Simulation summary

## Sn2CsBr5 (I4/mcm), ion: Br, by: vacancy, directions: 1
r2SCAN+rVV10 (on a learned potential's structures, which DFT didn't relax again where its forces were small, with any size correction from that potential's own relaxations) results
Br vacancy migration barrier: 0.39 eV